Relaxed structures from a DFT study of the reaction WF6 → WF5* + F* (dissociative adsorption) on bare Cu2O(111)

They can include metastable forms, forms that only their symmetry keeps from distorting, and reference structures, such as a clean host or a free molecule. Many lattices were held, and may come from another functional. Learned potentials proposed many of the starting structures, and made any amorphous part.

A slab (64 Cu, 6 F, 32 O and 1 W atoms), relaxed in r2SCAN+rVV10 with the first 48 atoms held:
103
Lattice="11.9648 0 0 -5.9824 10.3618 0 0 0 25" pbc="T T F"
O 3.5 1.739 6
O 9.482 1.739 6
O 0.509 6.92 6
O 6.491 6.92 6
Cu -1.04 2.603 6.627
Cu 4.942 2.603 6.627
Cu -4.031 7.784 6.627
Cu 1.951 7.784 6.627
Cu 3.378 0.077 6.687
Cu 9.361 0.077 6.687
Cu 2.124 2.662 6.716
Cu 8.107 2.662 6.716
Cu 0.387 5.258 6.687
Cu 6.369 5.258 6.687
Cu -0.867 7.843 6.716
Cu 5.116 7.843 6.716
O 0.505 3.472 7.111
O 6.487 3.472 7.111
O -2.486 8.653 7.111
O 3.496 8.653 7.111
Cu -2.011 4.684 7.224
Cu 3.971 4.684 7.224
Cu -5.002 9.865 7.224
Cu 0.98 9.865 7.224
O -0.15 0.395 8.472
O 5.833 0.395 8.472
O -3.141 5.576 8.472
O 2.841 5.576 8.472
Cu 0.05 3.676 8.914
Cu 6.032 3.676 8.914
Cu -2.941 8.857 8.914
Cu 3.041 8.857 8.914
Cu 1.334 1.229 9.211
Cu 4.325 1.218 9.158
Cu 7.316 1.229 9.211
Cu 10.307 1.218 9.158
Cu -1.658 6.41 9.211
Cu 1.334 6.399 9.158
Cu 4.325 6.41 9.211
Cu 7.316 6.399 9.158
Cu 2.772 3.872 9.252
Cu 8.754 3.872 9.252
Cu -0.219 9.053 9.252
Cu 5.763 9.053 9.252
O 2.842 2.11 9.836
O 8.824 2.11 9.836
O -0.149 7.291 9.836
O 5.833 7.291 9.836
O -0.205 3.744 10.747
O 5.768 3.983 10.727
O 2.655 8.929 10.728
O -3.199 9.035 10.751
Cu -4.766 9.86 11.318
Cu -0.285 2.012 11.411
Cu 7.313 4.752 11.433
Cu 4.155 9.76 11.447
Cu -1.72 9.973 11.368
Cu 1.24 9.956 11.355
Cu 5.79 2.285 11.465
Cu -1.669 4.624 11.467
Cu 1.27 4.578 11.511
Cu 4.251 4.751 11.477
Cu 2.699 7.23 11.476
Cu -3.145 7.322 11.455
Cu 8.731 1.98 11.667
Cu 2.937 2.056 11.67
Cu -0.221 7.058 11.663
Cu 5.836 7.475 11.654
O 11.641 0.278 12.049
O 5.744 0.537 12.01
O -3.125 5.583 12.108
O 2.722 5.514 12.205
Cu 5.865 5.622 13.319
O 8.59 1.87 13.501
O 3.13 1.995 13.509
O -0.296 6.794 13.497
O 5.864 7.546 13.483
Cu -0.149 9.777 13.532
Cu 0.723 0.3 13.636
Cu 7.216 3.121 13.615
Cu 8.446 0.048 13.813
Cu 10.254 2.627 13.787
Cu 4.536 3.153 13.766
Cu -0.22 4.987 13.818
Cu 4.153 8.158 13.797
Cu 1.437 2.648 13.858
Cu 8.452 5.471 13.901
Cu 1.178 7.807 13.937
Cu 3.118 0.215 14.014
Cu 3.324 5.536 13.952
Cu -1.669 7.913 13.995
Cu -4.5 8.307 13.976
O -0.148 3.285 14.396
O 2.594 8.744 14.492
O 5.92 4.126 14.595
O -2.968 8.92 14.71
F 7.86 5.182 15.657
F 4.043 5.391 15.686
F 6.077 6.643 16.183
W 5.918 4.795 16.385
F 4.873 3.25 16.619
F 7.114 3.893 17.446
F 5.109 5.301 17.971

A slab (64 Cu, 6 F, 32 O and 1 W atoms), relaxed in r2SCAN+rVV10 with the first 48 atoms held:
103
Lattice="11.9648 0 0 -5.9824 10.3618 0 0 0 25" pbc="T T F"
O 3.5 1.739 6
O 9.482 1.739 6
O 0.509 6.92 6
O 6.491 6.92 6
Cu -1.04 2.603 6.627
Cu 4.942 2.603 6.627
Cu -4.031 7.784 6.627
Cu 1.951 7.784 6.627
Cu 3.378 0.077 6.687
Cu 9.361 0.077 6.687
Cu 2.124 2.662 6.716
Cu 8.107 2.662 6.716
Cu 0.387 5.258 6.687
Cu 6.369 5.258 6.687
Cu -0.867 7.843 6.716
Cu 5.116 7.843 6.716
O 0.505 3.472 7.111
O 6.487 3.472 7.111
O -2.486 8.653 7.111
O 3.496 8.653 7.111
Cu -2.011 4.684 7.224
Cu 3.971 4.684 7.224
Cu -5.002 9.865 7.224
Cu 0.98 9.865 7.224
O -0.15 0.395 8.472
O 5.833 0.395 8.472
O -3.141 5.576 8.472
O 2.841 5.576 8.472
Cu 0.05 3.676 8.914
Cu 6.032 3.676 8.914
Cu -2.941 8.857 8.914
Cu 3.041 8.857 8.914
Cu 1.334 1.229 9.211
Cu 4.325 1.218 9.158
Cu 7.316 1.229 9.211
Cu 10.307 1.218 9.158
Cu -1.658 6.41 9.211
Cu 1.334 6.399 9.158
Cu 4.325 6.41 9.211
Cu 7.316 6.399 9.158
Cu 2.772 3.872 9.252
Cu 8.754 3.872 9.252
Cu -0.219 9.053 9.252
Cu 5.763 9.053 9.252
O 2.842 2.11 9.836
O 8.824 2.11 9.836
O -0.149 7.291 9.836
O 5.833 7.291 9.836
O -0.24 3.692 10.741
O 5.823 3.97 10.72
O 2.643 8.967 10.72
O -3.227 9.094 10.733
Cu -4.806 9.86 11.337
Cu -0.314 1.974 11.445
Cu -1.678 4.629 11.434
Cu 1.245 4.563 11.431
Cu 4.307 4.738 11.447
Cu 7.326 4.792 11.437
Cu 2.711 7.256 11.425
Cu -3.169 7.391 11.436
Cu -1.735 9.991 11.366
Cu 1.23 9.991 11.356
Cu 5.814 2.278 11.462
Cu 4.147 9.76 11.453
Cu 2.941 2.039 11.682
Cu 8.654 2.02 11.673
Cu -0.178 7.054 11.665
Cu 5.85 7.335 11.679
O 5.722 0.54 12.025
O 2.732 5.502 12.039
O -3.104 5.652 12.038
O 11.614 0.248 12.114
O 8.428 1.944 13.507
O 3.136 1.974 13.531
Cu 4.572 3.222 13.465
Cu 5.898 5.396 13.459
O -0.208 6.783 13.501
O 5.875 7.327 13.524
Cu -0.132 9.764 13.533
Cu 0.731 0.222 13.676
Cu 8.413 0.111 13.795
Cu 1.422 2.599 13.815
Cu 10.146 2.635 13.751
Cu -0.184 4.958 13.769
Cu 8.618 5.193 13.784
Cu 3.101 5.482 13.831
Cu 4.196 8.063 13.763
Cu 1.263 7.821 13.906
Cu -1.618 7.886 13.943
Cu -4.506 8.198 13.918
Cu 3.119 0.181 13.978
Cu 7.086 3.162 14.035
O -0.191 3.229 14.274
O 2.678 8.793 14.416
O -2.97 8.86 14.61
O 5.611 3.983 14.964
F 8.292 4.483 15.392
F 3.47 5.297 15.676
F 5.811 6.149 16.48
W 5.021 4.48 16.634
F 3.966 2.953 16.724
F 6.38 3.728 17.588
F 4.136 5.099 18.149

A slab (64 Cu, 6 F, 32 O and 1 W atoms), relaxed in r2SCAN+rVV10 with the first 48 atoms held:
103
Lattice="11.9648 0 0 -5.9824 10.3618 0 0 0 25" pbc="T T F"
O 3.5 1.739 6
O 9.482 1.739 6
O 0.509 6.92 6
O 6.491 6.92 6
Cu -1.04 2.603 6.627
Cu 4.942 2.603 6.627
Cu -4.031 7.784 6.627
Cu 1.951 7.784 6.627
Cu 3.378 0.077 6.687
Cu 9.361 0.077 6.687
Cu 2.124 2.662 6.716
Cu 8.107 2.662 6.716
Cu 0.387 5.258 6.687
Cu 6.369 5.258 6.687
Cu -0.867 7.843 6.716
Cu 5.116 7.843 6.716
O 0.505 3.472 7.111
O 6.487 3.472 7.111
O -2.486 8.653 7.111
O 3.496 8.653 7.111
Cu -2.011 4.684 7.224
Cu 3.971 4.684 7.224
Cu -5.002 9.865 7.224
Cu 0.98 9.865 7.224
O -0.15 0.395 8.472
O 5.833 0.395 8.472
O -3.141 5.576 8.472
O 2.841 5.576 8.472
Cu 0.05 3.676 8.914
Cu 6.032 3.676 8.914
Cu -2.941 8.857 8.914
Cu 3.041 8.857 8.914
Cu 1.334 1.229 9.211
Cu 4.325 1.218 9.158
Cu 7.316 1.229 9.211
Cu 10.307 1.218 9.158
Cu -1.658 6.41 9.211
Cu 1.334 6.399 9.158
Cu 4.325 6.41 9.211
Cu 7.316 6.399 9.158
Cu 2.772 3.872 9.252
Cu 8.754 3.872 9.252
Cu -0.219 9.053 9.252
Cu 5.763 9.053 9.252
O 2.842 2.11 9.836
O 8.824 2.11 9.836
O -0.149 7.291 9.836
O 5.833 7.291 9.836
O -0.213 3.745 10.746
O 5.774 3.973 10.731
O 2.663 8.927 10.73
O -3.198 9.024 10.752
Cu -4.762 9.856 11.316
Cu -0.284 2.013 11.409
Cu 7.311 4.748 11.444
Cu 4.162 9.76 11.447
Cu -1.716 9.961 11.365
Cu 1.247 9.954 11.352
Cu 5.796 2.273 11.466
Cu -1.675 4.623 11.473
Cu 1.269 4.576 11.5
Cu 4.257 4.745 11.476
Cu 2.702 7.226 11.471
Cu -3.147 7.312 11.461
Cu 2.937 2.045 11.669
Cu 8.733 1.978 11.667
Cu -0.214 7.05 11.663
Cu 5.842 7.473 11.655
O 11.647 0.278 12.047
O 5.747 0.525 12.01
O -3.129 5.576 12.127
O 2.724 5.509 12.194
Cu 5.847 5.624 13.329
O 8.597 1.859 13.501
O 3.134 1.974 13.506
O -0.282 6.778 13.497
O 5.871 7.545 13.485
Cu -0.134 9.755 13.523
Cu 0.729 0.281 13.635
Cu 7.224 3.098 13.658
Cu 8.45 0.038 13.821
Cu 10.264 2.613 13.792
Cu 4.534 3.14 13.761
Cu -0.204 4.973 13.825
Cu 4.158 8.145 13.81
Cu 1.444 2.63 13.861
Cu 3.304 5.51 13.949
Cu 8.434 5.479 13.918
Cu 1.19 7.79 13.944
Cu 3.123 0.195 14.017
Cu -1.655 7.896 13.998
Cu -4.487 8.291 13.986
O -0.138 3.271 14.403
O 2.6 8.733 14.502
O 5.915 4.118 14.59
O -2.954 8.902 14.717
F 7.825 5.202 15.672
F 4.005 5.322 15.687
F 6.006 6.623 16.206
W 5.892 4.771 16.39
F 4.896 3.191 16.605
F 7.103 3.907 17.464
F 5.051 5.24 17.97

A slab (64 Cu, 6 F, 32 O and 1 W atoms), relaxed in r2SCAN+rVV10 with the first 48 atoms held:
103
Lattice="11.9648 0 0 -5.9824 10.3618 0 0 0 25" pbc="T T F"
O 3.5 1.739 6
O 9.482 1.739 6
O 0.509 6.92 6
O 6.491 6.92 6
Cu -1.04 2.603 6.627
Cu 4.942 2.603 6.627
Cu -4.031 7.784 6.627
Cu 1.951 7.784 6.627
Cu 3.378 0.077 6.687
Cu 9.361 0.077 6.687
Cu 2.124 2.662 6.716
Cu 8.107 2.662 6.716
Cu 0.387 5.258 6.687
Cu 6.369 5.258 6.687
Cu -0.867 7.843 6.716
Cu 5.116 7.843 6.716
O 0.505 3.472 7.111
O 6.487 3.472 7.111
O -2.486 8.653 7.111
O 3.496 8.653 7.111
Cu -2.011 4.684 7.224
Cu 3.971 4.684 7.224
Cu -5.002 9.865 7.224
Cu 0.98 9.865 7.224
O -0.15 0.395 8.472
O 5.833 0.395 8.472
O -3.141 5.576 8.472
O 2.841 5.576 8.472
Cu 0.05 3.676 8.914
Cu 6.032 3.676 8.914
Cu -2.941 8.857 8.914
Cu 3.041 8.857 8.914
Cu 1.334 1.229 9.211
Cu 4.325 1.218 9.158
Cu 7.316 1.229 9.211
Cu 10.307 1.218 9.158
Cu -1.658 6.41 9.211
Cu 1.334 6.399 9.158
Cu 4.325 6.41 9.211
Cu 7.316 6.399 9.158
Cu 2.772 3.872 9.252
Cu 8.754 3.872 9.252
Cu -0.219 9.053 9.252
Cu 5.763 9.053 9.252
O 2.842 2.11 9.836
O 8.824 2.11 9.836
O -0.149 7.291 9.836
O 5.833 7.291 9.836
O 5.688 3.684 10.738
O -0.223 3.925 10.735
O 2.753 9.111 10.73
O -3.25 8.904 10.754
Cu 4.254 4.691 11.335
Cu 4.253 10.006 11.347
Cu -0.192 2.215 11.438
Cu 1.287 4.796 11.376
Cu -3.28 7.176 11.439
Cu 2.793 7.398 11.437
Cu -4.713 9.862 11.367
Cu 5.7 1.99 11.506
Cu 7.171 4.527 11.472
Cu -1.758 4.669 11.455
Cu -1.749 9.74 11.477
Cu 1.261 9.882 11.531
Cu 2.682 1.914 11.66
Cu 8.772 2.104 11.669
Cu 5.724 7.006 11.652
Cu -0.016 7.268 11.657
O -0.185 0.462 11.99
O 2.812 5.651 12.01
O 8.65 5.446 12.112
O 5.689 0.274 12.228
Cu -1.77 7.934 13.366
O 2.472 1.578 13.473
O 8.789 2.118 13.506
Cu 2.846 4.497 13.515
O 5.618 6.695 13.478
O 0.017 7.276 13.486
Cu 5.733 9.75 13.534
Cu 8.991 0.309 13.825
Cu 7.083 2.736 13.829
Cu -1.648 3.09 13.845
Cu 1.565 8.207 13.813
Cu -3.58 10.123 13.795
Cu 1.152 2.78 13.908
Cu 5.422 4.903 13.905
Cu -0.052 5.478 13.865
Cu -2.866 5.593 13.906
Cu 7.113 7.692 13.908
Cu 4.31 7.897 13.929
Cu 4.023 2.439 13.986
Cu -0.805 10.273 13.965
O -0.157 3.821 14.542
O 3.034 9.004 14.501
O 5.515 3.231 14.573
O -3.248 8.421 14.552
F -2.903 6.277 15.685
F -1.417 9.747 15.668
F -0.928 7.436 16.246
W -2.621 8.204 16.379
F -3.734 9.714 16.557
F -3.887 7.417 17.454
F -1.913 8.838 17.965

A slab (64 Cu, 6 F, 32 O and 1 W atoms), relaxed in r2SCAN+rVV10 with the first 48 atoms held:
103
Lattice="11.9648 0 0 -5.9824 10.3618 0 0 0 25" pbc="T T F"
O 3.5 1.739 6
O 9.482 1.739 6
O 0.509 6.92 6
O 6.491 6.92 6
Cu -1.04 2.603 6.627
Cu 4.942 2.603 6.627
Cu -4.031 7.784 6.627
Cu 1.951 7.784 6.627
Cu 3.378 0.077 6.687
Cu 9.361 0.077 6.687
Cu 2.124 2.662 6.716
Cu 8.107 2.662 6.716
Cu 0.387 5.258 6.687
Cu 6.369 5.258 6.687
Cu -0.867 7.843 6.716
Cu 5.116 7.843 6.716
O 0.505 3.472 7.111
O 6.487 3.472 7.111
O -2.486 8.653 7.111
O 3.496 8.653 7.111
Cu -2.011 4.684 7.224
Cu 3.971 4.684 7.224
Cu -5.002 9.865 7.224
Cu 0.98 9.865 7.224
O -0.15 0.395 8.472
O 5.833 0.395 8.472
O -3.141 5.576 8.472
O 2.841 5.576 8.472
Cu 0.05 3.676 8.914
Cu 6.032 3.676 8.914
Cu -2.941 8.857 8.914
Cu 3.041 8.857 8.914
Cu 1.334 1.229 9.211
Cu 4.325 1.218 9.158
Cu 7.316 1.229 9.211
Cu 10.307 1.218 9.158
Cu -1.658 6.41 9.211
Cu 1.334 6.399 9.158
Cu 4.325 6.41 9.211
Cu 7.316 6.399 9.158
Cu 2.772 3.872 9.252
Cu 8.754 3.872 9.252
Cu -0.219 9.053 9.252
Cu 5.763 9.053 9.252
O 2.842 2.11 9.836
O 8.824 2.11 9.836
O -0.149 7.291 9.836
O 5.833 7.291 9.836
O -0.192 3.946 10.729
O -3.308 8.93 10.736
O 5.768 3.787 10.757
O 2.77 9 10.754
Cu 1.218 9.849 11.312
Cu -4.754 9.923 11.347
Cu 5.729 2.065 11.448
Cu -0.185 2.233 11.443
Cu 7.273 4.641 11.448
Cu 4.283 4.678 11.432
Cu 4.259 9.913 11.381
Cu -1.682 4.724 11.51
Cu 1.307 4.762 11.46
Cu -3.241 7.244 11.505
Cu 2.824 7.304 11.509
Cu -1.81 9.757 11.455
Cu 2.772 1.913 11.657
Cu 8.937 2.08 11.664
Cu 5.755 7.219 11.661
Cu -0.103 7.354 11.667
O 5.672 0.316 12.024
O -0.255 0.483 12.012
O 8.748 5.516 12.187
O 2.829 5.568 12.17
O 2.755 1.741 13.487
O 9.031 2.075 13.505
Cu 5.747 5.173 13.452
O 5.684 7.054 13.488
O -0.019 7.484 13.5
Cu 6.645 0.296 13.633
Cu 6.048 9.952 13.65
Cu 4.35 2.629 13.754
Cu 7.323 2.727 13.786
Cu 1.378 2.934 13.779
Cu -1.433 3.112 13.778
Cu 0.016 5.666 13.782
Cu -1.713 8.122 13.838
Cu 3.169 5.053 13.917
Cu 8.308 5.214 13.948
Cu -3.372 10.315 13.916
Cu 7.237 7.886 14
Cu 4.32 8.16 14.01
Cu 1.512 8.355 14.019
Cu 9.003 0.336 14.087
O 0.033 3.974 14.362
O 5.798 3.559 14.521
O -3.243 8.66 14.618
O 2.978 9.057 14.797
F 3.863 4.711 15.653
F 7.645 4.743 15.653
F 5.791 6.075 16.287
W 5.741 4.209 16.357
F 4.812 2.579 16.509
F 6.989 3.358 17.403
F 4.876 4.563 17.952

A slab (64 Cu, 6 F, 32 O and 1 W atoms), relaxed in r2SCAN+rVV10 with the first 48 atoms held:
103
Lattice="11.9648 0 0 -5.9824 10.3618 0 0 0 25" pbc="T T F"
O 3.5 1.739 6
O 9.482 1.739 6
O 0.509 6.92 6
O 6.491 6.92 6
Cu -1.04 2.603 6.627
Cu 4.942 2.603 6.627
Cu -4.031 7.784 6.627
Cu 1.951 7.784 6.627
Cu 3.378 0.077 6.687
Cu 9.361 0.077 6.687
Cu 2.124 2.662 6.716
Cu 8.107 2.662 6.716
Cu 0.387 5.258 6.687
Cu 6.369 5.258 6.687
Cu -0.867 7.843 6.716
Cu 5.116 7.843 6.716
O 0.505 3.472 7.111
O 6.487 3.472 7.111
O -2.486 8.653 7.111
O 3.496 8.653 7.111
Cu -2.011 4.684 7.224
Cu 3.971 4.684 7.224
Cu -5.002 9.865 7.224
Cu 0.98 9.865 7.224
O -0.15 0.395 8.472
O 5.833 0.395 8.472
O -3.141 5.576 8.472
O 2.842 5.576 8.472
Cu 0.05 3.676 8.914
Cu 6.032 3.676 8.914
Cu -2.941 8.857 8.914
Cu 3.041 8.857 8.914
Cu 1.334 1.229 9.211
Cu 4.325 1.218 9.158
Cu 7.316 1.229 9.211
Cu 10.308 1.218 9.158
Cu -1.658 6.41 9.211
Cu 1.334 6.399 9.158
Cu 4.325 6.41 9.211
Cu 7.316 6.399 9.158
Cu 2.772 3.872 9.252
Cu 8.754 3.872 9.252
Cu -0.219 9.053 9.252
Cu 5.763 9.053 9.252
O 2.842 2.11 9.836
O 8.824 2.11 9.836
O -0.149 7.291 9.836
O 5.833 7.291 9.836
O -0.282 3.837 10.743
O 2.699 8.934 10.735
O -3.287 9.154 10.72
O 5.827 3.757 10.754
Cu 1.297 4.655 11.3
Cu 7.271 4.769 11.346
Cu -1.738 4.793 11.376
Cu 2.806 7.204 11.396
Cu -4.811 9.931 11.447
Cu 5.807 2.049 11.478
Cu -0.31 2.127 11.454
Cu 4.341 4.603 11.462
Cu -3.273 7.459 11.461
Cu 1.233 9.779 11.499
Cu 4.181 9.787 11.464
Cu -1.768 9.927 11.468
Cu 8.78 1.873 11.664
Cu 2.744 2.31 11.65
Cu -0.36 7.221 11.661
Cu 5.797 7.161 11.667
O 2.822 5.468 12.031
O -3.221 5.714 12.013
O 11.612 0.394 12.122
O 5.752 0.33 12.189
Cu 2.637 0.47 13.324
O 8.79 1.6 13.497
O 2.633 2.389 13.479
Cu 8.643 4.585 13.526
O 5.859 7.039 13.503
O -0.642 7.169 13.491
Cu 1.772 5.493 13.615
Cu -4.737 8.275 13.682
Cu -2.05 8.331 13.73
Cu 4.346 2.978 13.819
Cu 6.029 5.221 13.822
Cu 4.189 7.785 13.781
Cu 2.714 10.156 13.815
Cu 0.057 0.337 13.911
Cu 5.184 0.314 13.945
Cu 7.32 2.614 13.941
Cu 1.044 7.826 13.861
Cu 10.163 2.72 13.996
Cu 1.026 3.133 13.974
Cu -0.619 5.393 14.007
O 2.633 8.456 14.395
O 5.911 3.554 14.504
O -3.424 9.317 14.572
O -0.508 3.738 14.708
F 0.669 0.064 15.665
F 4.487 0.1 15.681
F 2.517 1.448 16.222
W -3.392 9.954 16.382
F -2.451 8.34 16.585
F -4.622 9.138 17.47
F 3.462 0.023 17.956

A slab (64 Cu, 6 F, 32 O and 1 W atoms), relaxed in r2SCAN+rVV10 with the first 48 atoms held:
103
Lattice="11.9648 0 0 -5.9824 10.3618 0 0 0 25" pbc="T T F"
O 3.5 1.739 6
O 9.482 1.739 6
O 0.509 6.92 6
O 6.491 6.92 6
Cu -1.04 2.603 6.627
Cu 4.942 2.603 6.627
Cu -4.031 7.784 6.627
Cu 1.951 7.784 6.627
Cu 3.378 0.077 6.687
Cu 9.361 0.077 6.687
Cu 2.124 2.662 6.716
Cu 8.107 2.662 6.716
Cu 0.387 5.258 6.687
Cu 6.369 5.258 6.687
Cu -0.867 7.843 6.716
Cu 5.116 7.843 6.716
O 0.505 3.472 7.111
O 6.487 3.472 7.111
O -2.486 8.653 7.111
O 3.496 8.653 7.111
Cu -2.011 4.684 7.224
Cu 3.971 4.684 7.224
Cu -5.002 9.865 7.224
Cu 0.98 9.865 7.224
O -0.15 0.395 8.472
O 5.833 0.395 8.472
O -3.141 5.576 8.472
O 2.841 5.576 8.472
Cu 0.05 3.676 8.914
Cu 6.032 3.676 8.914
Cu -2.941 8.857 8.914
Cu 3.041 8.857 8.914
Cu 1.334 1.229 9.211
Cu 4.325 1.218 9.158
Cu 7.316 1.229 9.211
Cu 10.307 1.218 9.158
Cu -1.658 6.41 9.211
Cu 1.334 6.399 9.158
Cu 4.325 6.41 9.211
Cu 7.316 6.399 9.158
Cu 2.772 3.872 9.252
Cu 8.754 3.872 9.252
Cu -0.219 9.053 9.252
Cu 5.763 9.053 9.252
O 2.842 2.11 9.836
O 8.824 2.11 9.836
O -0.149 7.291 9.836
O 5.833 7.291 9.836
O 5.772 3.748 10.746
O -0.207 3.972 10.732
O -3.325 8.929 10.729
O 2.786 9.026 10.751
Cu 1.22 9.853 11.317
Cu 5.701 2.013 11.404
Cu 1.328 4.748 11.446
Cu -1.825 9.759 11.447
Cu -4.741 9.952 11.358
Cu 4.267 9.963 11.367
Cu -0.185 2.274 11.47
Cu 4.308 4.622 11.475
Cu 7.252 4.583 11.501
Cu -1.723 4.745 11.476
Cu -3.28 7.229 11.473
Cu 2.837 7.314 11.458
Cu 2.747 1.98 11.666
Cu 8.921 2.045 11.669
Cu 5.759 7.054 11.662
Cu -0.152 7.475 11.654
O 5.663 0.279 12.041
O -0.238 0.527 12.017
O 2.852 5.579 12.124
O 8.709 5.511 12.194
Cu -0.137 5.63 13.331
O 2.609 1.864 13.499
O 9.115 1.979 13.507
O 5.688 6.787 13.495
O -0.123 7.55 13.484
Cu 5.826 9.766 13.537
Cu 6.706 0.294 13.632
Cu 1.237 3.1 13.664
Cu 2.463 0.044 13.82
Cu 4.275 2.619 13.785
Cu -1.449 3.142 13.764
Cu 5.77 4.981 13.817
Cu -1.834 8.154 13.805
Cu 7.425 2.64 13.855
Cu -2.679 5.508 13.949
Cu 2.446 5.488 13.913
Cu 7.16 7.801 13.938
Cu 9.103 0.2 14.016
Cu 4.312 7.899 14.001
Cu 1.48 8.301 13.984
O 5.839 3.277 14.388
O -3.393 8.739 14.499
O -0.07 4.124 14.592
O 3.015 8.908 14.718
F 1.84 5.211 15.668
F -1.979 5.323 15.687
F 0.02 6.632 16.207
W -0.091 4.78 16.392
F -1.076 3.193 16.611
F 1.123 3.932 17.474
F -0.941 5.249 17.967

A slab (64 Cu and 32 O atoms), relaxed in r2SCAN+rVV10 with the first 48 atoms held:
96
Lattice="11.9648 0 0 -5.9824 10.3618 0 0 0 25" pbc="T T F"
O 3.5 1.739 6
O 9.482 1.739 6
O 0.509 6.92 6
O 6.491 6.92 6
Cu -1.04 2.603 6.627
Cu 4.942 2.603 6.627
Cu -4.031 7.784 6.627
Cu 1.951 7.784 6.627
Cu 3.378 0.077 6.687
Cu 9.361 0.077 6.687
Cu 2.124 2.662 6.716
Cu 8.107 2.662 6.716
Cu 0.387 5.258 6.687
Cu 6.369 5.258 6.687
Cu -0.867 7.843 6.716
Cu 5.116 7.843 6.716
O 0.505 3.472 7.111
O 6.487 3.472 7.111
O -2.486 8.653 7.111
O 3.496 8.653 7.111
Cu -2.011 4.684 7.224
Cu 3.971 4.684 7.224
Cu -5.002 9.865 7.224
Cu 0.98 9.865 7.224
O -0.15 0.395 8.472
O 5.833 0.395 8.472
O -3.141 5.576 8.472
O 2.841 5.576 8.472
Cu 0.05 3.676 8.914
Cu 6.032 3.676 8.914
Cu -2.941 8.857 8.914
Cu 3.041 8.857 8.914
Cu 1.334 1.229 9.211
Cu 4.325 1.218 9.158
Cu 7.316 1.229 9.211
Cu 10.307 1.218 9.158
Cu -1.658 6.41 9.211
Cu 1.334 6.399 9.158
Cu 4.325 6.41 9.211
Cu 7.316 6.399 9.158
Cu 2.772 3.872 9.252
Cu 8.754 3.872 9.252
Cu -0.219 9.053 9.252
Cu 5.763 9.053 9.252
O 2.842 2.11 9.836
O 8.824 2.11 9.836
O -0.149 7.291 9.836
O 5.833 7.291 9.836
O -0.212 3.755 10.742
O 5.783 3.995 10.721
O 2.699 9.01 10.738
O -3.149 9.042 10.753
Cu 4.196 4.753 11.308
Cu -3.124 7.275 11.323
Cu -4.72 9.856 11.298
Cu 1.242 9.991 11.341
Cu -0.289 2.018 11.384
Cu 5.853 2.296 11.448
Cu 7.326 4.765 11.404
Cu 2.694 7.285 11.403
Cu 4.214 9.814 11.447
Cu -1.681 9.988 11.384
Cu -1.651 4.663 11.459
Cu 1.248 4.65 11.454
Cu 8.807 2.026 11.672
Cu 3.033 2.276 11.677
Cu -0.164 7.186 11.674
Cu 5.956 7.514 11.676
O 5.756 0.56 12.048
O 11.718 0.289 12.061
O -3.121 5.569 12.089
O 2.706 5.575 12.1
Cu 0.994 0.8 13.396
Cu 3.977 5.989 13.446
O 8.806 1.935 13.516
O 3.365 2.552 13.503
O -0.172 7.12 13.531
O 6.22 7.906 13.499
Cu -3.124 6.515 13.729
Cu 0.258 10.092 13.669
Cu -1.509 2.748 13.766
Cu 1.622 3.071 13.841
Cu 7.492 3.206 13.778
Cu 4.835 3.632 13.849
Cu -0.163 5.29 13.774
Cu 8.714 0.132 13.893
Cu 4.467 8.328 13.892
Cu 3.323 0.772 14.005
Cu 6.314 6.123 13.972
Cu 1.393 7.998 13.966
Cu -1.47 8.322 14.046
Cu -4.166 8.725 14.011
O -0.021 3.584 14.349
O 6.341 4.41 14.488
O 2.873 8.819 14.569
O -2.677 9.479 14.72

A slab (64 Cu, 6 F, 32 O and 1 W atoms), relaxed in r2SCAN+rVV10 with the first 48 atoms held:
103
Lattice="11.9648 0 0 -5.9824 10.3618 0 0 0 25" pbc="T T F"
O 3.5 1.739 6
O 9.482 1.739 6
O 0.509 6.92 6
O 6.491 6.92 6
Cu -1.04 2.603 6.627
Cu 4.942 2.603 6.627
Cu -4.031 7.784 6.627
Cu 1.951 7.784 6.627
Cu 3.378 0.077 6.687
Cu 9.361 0.077 6.687
Cu 2.124 2.662 6.716
Cu 8.107 2.662 6.716
Cu 0.387 5.258 6.687
Cu 6.369 5.258 6.687
Cu -0.867 7.843 6.716
Cu 5.116 7.843 6.716
O 0.505 3.472 7.111
O 6.487 3.472 7.111
O -2.486 8.653 7.111
O 3.496 8.653 7.111
Cu -2.011 4.684 7.224
Cu 3.971 4.684 7.224
Cu -5.002 9.865 7.224
Cu 0.98 9.865 7.224
O -0.15 0.395 8.472
O 5.833 0.395 8.472
O -3.141 5.576 8.472
O 2.841 5.576 8.472
Cu 0.05 3.676 8.914
Cu 6.032 3.676 8.914
Cu -2.941 8.857 8.914
Cu 3.041 8.857 8.914
Cu 1.334 1.229 9.211
Cu 4.325 1.218 9.158
Cu 7.316 1.229 9.211
Cu 10.307 1.218 9.158
Cu -1.658 6.41 9.211
Cu 1.334 6.399 9.158
Cu 4.325 6.41 9.211
Cu 7.316 6.399 9.158
Cu 2.772 3.872 9.252
Cu 8.754 3.872 9.252
Cu -0.219 9.053 9.252
Cu 5.763 9.053 9.252
O 2.842 2.11 9.836
O 8.824 2.11 9.836
O -0.149 7.291 9.836
O 5.833 7.291 9.836
O -0.334 3.862 10.72
O -3.23 8.85 10.741
O 2.727 9.069 10.723
O 5.812 3.804 10.752
Cu 4.298 4.726 11.306
Cu -0.279 2.136 11.393
Cu 5.795 2.078 11.443
Cu 1.196 4.705 11.359
Cu 2.758 7.342 11.417
Cu -4.669 9.814 11.385
Cu -1.777 9.771 11.444
Cu 1.232 9.919 11.416
Cu 4.246 9.924 11.363
Cu 7.314 4.602 11.533
Cu -1.821 4.663 11.525
Cu -3.245 7.136 11.491
Cu 2.832 1.982 11.684
Cu 8.743 2.228 11.694
Cu 5.66 7.094 11.66
Cu -0.109 7.187 11.674
O 2.742 5.569 11.929
O -0.176 0.375 11.964
O 5.667 0.339 12.09
O 8.711 5.5 12.288
Cu 8.807 0.587 13.394
O 2.81 1.835 13.542
Cu 3.028 4.509 13.466
O 5.532 6.943 13.497
O -0.069 7.096 13.518
Cu 7.504 2.681 13.627
Cu 9.975 2.684 13.639
Cu -0.156 5.252 13.653
Cu -1.699 7.926 13.695
Cu 7.123 7.853 13.689
Cu 4.146 8.139 13.683
Cu 1.361 8.243 13.71
Cu 2.716 0.021 13.759
Cu 11.631 0.123 13.778
Cu 1.216 2.746 13.803
Cu 5.594 5.111 13.78
Cu 6.088 0.389 13.887
Cu 4.427 2.631 13.957
O -0.389 3.515 14.046
O -3.289 8.629 14.115
O 2.8 9.239 14.13
O 5.971 3.447 14.358
F 5.623 10.163 15.62
F 6.529 0.576 15.664
Cu 8.279 1.295 15.688
F 0.576 2.086 16.411
O 9.883 1.569 16.51
W 11.347 0.923 17.262
F -5.074 10.318 17.811
F 4.435 9.855 17.988
F -0.637 1.937 18.784
